Computed values

| formula | symmetry | method | shear modulus [GPa] | Young's modulus E [GPa] |
|---|---|---|---|---|
| Mg3VS4 | R-3m | r2SCAN+rVV10 | 59 | 145 |
| Rb12K12AgO6Cl11 | C2 | r2SCAN+rVV10 | 6 | 17 |